compound & symmetry & method & formation energy [eV/atom] \\
\hline
HfNbCSn & No. 186 & MACE-MPA-0 (machine-learned potential) & -0.65 \\